rutile tin(IV) oxide, Hg substitutional on Sn, overall spin moment 1 μB when the defect charge is -1, 0 μB when it is -2 / HSE06 (remark: such values missed their lab check) / E$_{rel}$ (q = -1, from the q = -2 geometry) 0.75 eV / Huang–Rhys factor S for relaxation in charge state -1 from the geometry of charge state -2 15 / effective phonon frequency ħΩ for charge state -1 in the -1/-2 configuration coordinate diagram 41 meV / E$_{rel}$ (q = -2, from the q = -1 geometry) 0.85 eV / Huang–Rhys factor S for relaxation in charge state -2 from the geometry of charge state -1 17 / effective phonon frequency ħΩ for charge state -2 in the -1/-2 configuration coordinate diagram 41 meV
a-InGaO (In:Ga = 3:1), O atom (bonded to 3 In; 3.63 Å from the defect) at an O vacancy holding one H (charge +1; as H on metal; the missing O was bonded to 3 In and 1 Ga; nearest metals In at 2.1 Å, Ga at 2.2 Å, In at 2.2 Å, In at 2.5 Å and In at 3.4 Å) / HSE06 on r2SCAN geometries (remark: such values missed their lab check; a learned potential made the glass) / electric quadrupole coupling constant C_Q of the O-17 nucleus 4.88 MHz
gold dialuminide (space group Fm-3m), free-standing (110) slab, 0.85 nm thick,, 4-atomic-layer-thick film / PBEsol on rescaled r2SCAN geometries (remark: not checked against measurements) / excess energy with respect to bulk at 0 K 0.360 eV atom⁻¹ / excess energy per unit nominal surface area at 0 K 1.36 J/m^2
fluorinated wurtzite ZnO(10-10), with 11.9 F per nm², band of the antisymmetric Zn-O stretch of O bonded to four Zn (8 modes per cell), 1.3 nm² cell / rev-vdW-DF2 (remark: not checked against measurements) / absolute IR intensity A per cell (E-field perpendicular to the surface) 81 km/mol
oxidation of the Si-Si bond of cluster-model silicon, SiH$_3$-SiH$_3$, by Br$_2$ in water, oxidation by a one-step mechanism, 1 mol dm⁻³ etchant, 3 explicit water molecules added / PBE0-D3(BJ)/SMD//B3LYP-D4 (remark: this method missed its lab check) / ΔG(separated reactants → reactant complex) at 25 °C 31.6 kJ/mol / Gibbs energy of the transition state relative to the separated reactants (Si-O forms, Si-Br forms, Si-Si breaks and Br-Br breaks, 25 °C) 62.9 kJ/mol / Gibbs free energy change from the separated reactants to the product complex at 25 °C -272.0 kJ/mol
(100) surface of Si$_{0.5}$Ge$_{0.5}$, reconstructed p(2×2) with buckled dimers and initially bare, after adsorbing 0.8 O per square nanometre, removal of one surface atom as GeO(g), 1.23 nm² surface cell / RPBE//r2SCAN+rVV10 (remark: not checked against measurements; a rebuilt layer, which a real surface needn't reach; an upper bound; one random arrangement of the alloy) / ΔE$_{removal}$ at the most favorable site found, with any ligands drawn from the surface 3.40 eV
monoclinic hafnium dioxide (space group P2$_1$/c), complex formed by a Zr substitutional on Hf and a Ta substitutional on Hf, charge -1, spin 1, about C1 symmetry, nucleus: Hf with 7 O at 2.06 to 2.24 Å, 4.04 Å from the atom with the most spin / DD-PBE0 on HSE06 geometries (remark: hardly checked against measurements for such a metal; the isotropic part lacks core polarization) / ¹⁷⁷Hf isotropic hyperfine parameter a$_{iso}$ 4.49 MHz / ¹⁷⁷Hf anisotropic hyperfine parameter b (A∥ = a + 2b) 0.36 MHz
amorphous 1:4:1 indium-gallium-zinc oxide, O atom (bonded to 2 Ga and 1 Zn; 3.65 Å from the defect) at an O vacancy holding one H (charge -1; as H on metal; the missing O was bonded to 3 Ga; nearest metals Ga at 1.5 Å, Ga at 2.1 Å, Ga at 2.4 Å, Ga at 3.7 Å and Ga at 3.8 Å) / LAK on r2SCAN geometries (remark: such values missed their lab check; a learned potential made the glass; metals trap two of the electrons, and in HSE06 such forms are almost never as stable as charge +1) / electric quadrupole coupling constant C_Q of the O-17 nucleus 4.22 MHz
an O vacancy near the interface of amorphous Hf0.5Zr0.5O2 on amorphous SiO2, 1.2 Å into the amorphous Hf0.5Zr0.5O2 from interface 1 / TASK (remark: one site in one model; shallow levels aren't counted; a nearby site is lower; a lower state of another sort isn't counted; a lower structure may be missing) / stable defect charge at E$_F$ − E$_V$ = 0, with E$_V$ that of a-Hf$_{0.5}$Zr$_{0.5}$O$_2$ 2 e / stable charge state at the CBM of amorphous Hf$_{0.5}$Zr$_{0.5}$O$_2$ 0.00 e
clean Cu(111) surface, C atom (bonded to 3 H and C; 3.5 Å above the adsorbate-free surface's top heavy atom; one of 3 alike) of intact adsorbed Si(OEt)4, adsorbed at a surface density of 0.67 × 10¹⁴ per cm² / r2SCAN ΔSCF on r2SCAN+rVV10 geometries (remark: its lab check passed, but had no case like this) / E$_B$(C 1s) (E$_F$ = 0, calibrated to one experimental line) 285.15 eV
CH on S's site in free-standing monolayer GaS / rev-vdW-DF2 / favored charge state with the Fermi energy at the gap centre -1 e
tetragonal polymorph of HfO$_2$ (P42/nmc) with 6.25% of its cation sites taken by Y and 3.12% by Mo, cell and ions relaxed to zero stress, single Hf$_{29}$Y$_2$MoO$_{64}$ SQS cell / LDA (remark: not checked against measurements; the tetragonal cell has distorted in this method) / shortest pseudocubic lattice parameter 5.037 angstrom / intermediate pseudocubic lattice constant 5.059 angstrom / longest pseudocubic lattice parameter 5.079 angstrom
ligand-exchange pathway from InF$_3$ + Ga(CH$_3$)$_3$ to In(CH$_3$)F$_2$ + Ga(CH$_3$)$_2$F in the gas phase / PBE0-D3(BJ)//ωB97X-D3(BJ) (remark: not checked against measurements) / molar reaction enthalpy Δ$_r$H at T = 298 K -98.8 kJ/mol
a-InZnO (In:Zn = 1:5), Zn atom (bonded to 5 O; to 4 O without the defect; 3.80 Å from the defect) at interstitial H (charge -1; as H on metal; nearest metals Zn at 1.6 Å, Zn at 1.7 Å, Zn at 2.4 Å, Zn at 2.5 Å and In at 3.1 Å) / r2SCAN (remark: not checked against measurements; a learned potential made the glass; usually not the lowest form at this charge; without the cell's charged background, about 0.2 eV higher per unit of positive charge; with the core hole its sign may differ) / Zn 1s binding energy shift in the initial-state approximation, relative to the Zn mean in the pristine film -0.36 eV / initial-state zinc 1s core-electron binding energy minus that of the same atom without the defect -0.24 eV
O3 adsorbed on Ir(211) precovered with 9.1 O per nm², 1.09 nm² cell / rev-vdW-DF2 (remark: the layer rearranges into a higher form than its reference, and a lower one may exist; an adsorbed state may be short-lived; it may split as it lands; the layer has a lower arrangement that the search missed; the search may have missed a lower arrangement of the layer) / total net Bader charge summed over the adsorbate atoms -0.62 e / Δφ on adsorption -0.07 eV / highest harmonic vibrational frequency of the adsorbate 936 cm⁻¹
bare Co(0001), reaction BCl3 → BCl2* + Cl* (dissociative adsorption), 0.84 nm² cell / transition-state theory on rev-vdW-DF2//r2SCAN+rVV10 (remark: r2SCAN+rVV10 missed its lab check on barriers) / log10 of the rate coefficient in s⁻¹ for crossing the barrier out of the adsorbed state at 100 °C 11.8 / log10 of the rate coefficient in s⁻¹ for crossing the barrier out of the adsorbed state at 200 °C 11.9 / log10 of the rate coefficient in s⁻¹ for crossing the barrier out of the adsorbed state at 300 °C 12.0 / log10 of the rate coefficient in s⁻¹ for crossing the barrier out of the adsorbed state at 400 °C 12.1
wurtzite GaN (space group P63mc), Be on Ga's site next to a vacancy of N, charge +1, spin 1/2, about C3v symmetry, nucleus: Ga with 4 N at 1.94 to 1.95 Å, 3.22 Å from the atom with the most spin / HSE06 (remark: this charge is never the stable one; rough, as it's sensitive to the k-mesh; the isotropic part lacks core polarization) / principal value of A(⁶⁹Ga) closest to zero 23.8 MHz / ⁶⁹Ga A-tensor eigenvalue of intermediate magnitude 23.8 MHz / principal value of A(⁶⁹Ga) with the greatest magnitude 26.3 MHz
a-InGaZnO$_4$, Ga atom (neighbours O at 1.79, 1.84 and 1.85 Å; nearest metal Zn at 2.97 Å; 2.17 Å from the defect) at an O vacancy holding one H (charge 0; as H on metal; the missing O was bonded to 2 Ga and 2 Zn; nearest metals Zn at 1.7 Å, Zn at 2.0 Å, Ga at 2.2 Å, Ga at 2.4 Å and Zn at 3.4 Å) / HSE06 on r2SCAN geometries (remark: a learned potential made the glass; this form is never the stable one in HSE06) / s-like net spin within the atom's PAW radius 0.036 electrons / p spin population ρ$_p$ inside the atom's PAW sphere 0.075 electrons / d contribution to the atomic spin moment inside the PAW sphere 0.021 electrons
N_O near the a-HfO$_2$/a-InGaZn$_4$O$_7$ interface, interface 2, depth 2.8 Å into a-HfO$_2$, CN(Hf) = 3, CN(Zn) = 1 / HSE06 (remark: one site in one model; this method missed its lab check) / isotropic 14N hyperfine parameter at the most spin-polarized atom in charge state +2 30.6 MHz
clean CoO(100) slab, reaction CoCl2(NH3)2* + 2 H* (on O) → Co vacancy holding 2 H + CoCl2(NH3)2(g) at a top Co atom (originally bonded to 5 O), 1.42 nm² surface cell / r2SCAN+rVV10 (remark: not checked against measurements; a structure isn't fully relaxed; another spin state is close in energy) / ΔE$_{des}$ of the etch product 2.38 eV
a-GaZnO (Ga:Zn = 1:5), Zn atom (bonded to 4 O at 1.91 to 2.08 Å), defect-free, melt-quenched sample 3 / r2SCAN with semicore states (remark: such values missed their lab check; a learned potential made the glass) / zinc-67 quadrupolar coupling C_Q -21.8 MHz
pristine AlN (10-10) facet, C atom (in C12H10Co2O6; bonded to O, C and 2 Co) of reacted dicobalt hexacarbonyl tert-butylacetylene (rearranged), adsorbed at a surface density of 0.59 × 10¹⁴ per cm² / HSE06 ΔSCF on r2SCAN+rVV10 geometries (remark: not checked against measurements; other products may be lower; less sure, as electrons probably drifted into a level that the hole pulls down) / core-level C 1s binding-energy shift (relative to C bonded to O and Co in gaseous CCTBA, a mean over 6 such atoms) -2.42 eV
bare C54-TiSi2(001), C atom (bonded to 3 H and C, and to Ti of the surface; one of 2 alike) of intact adsorbed Ti(OiPr)4, coverage 0.64 per nm² / r2SCAN ΔSCF on r2SCAN+rVV10 geometries (remark: not checked against measurements; the thin slab distorts; the surface is metastable, as it has a lower form) / core-level C 1s binding-energy shift (relative to C bonded to 3 H and C in gaseous Ti(OiPr)4, after adding the adsorbate-free surface's work function) -1.32 eV / initial-state part of the C 1s shift (relative to C bonded to 3 H and C in gaseous Ti(OiPr)4, after adding the adsorbate-free surface's work function) 1.00 eV / final-state (screening) part of the C 1s shift (relative to C bonded to 3 H and C in gaseous Ti(OiPr)4, after adding the adsorbate-free surface's work function) -2.32 eV
HCHO* dissociating to CH$_2$* + O* on Al/Cu-terminated θ-CuAl$_2$(101) / harmonic transition-state theory on RPBE//rev-vdW-DF2 / log10 k$_f$(200 °C) in s⁻¹ 4.2 / log10 k$_f$(300 °C) in s⁻¹ 5.8 / log10 k$_f$(400 °C) in s⁻¹ 6.9 / log₁₀(k_−1/s⁻¹), reverse step, per site with θ = 1 for each reacting adsorbate, T = 300 °C -3.9 / log10 of the reactive uptake coefficient per gas-surface collision at T = 300 °C -4.2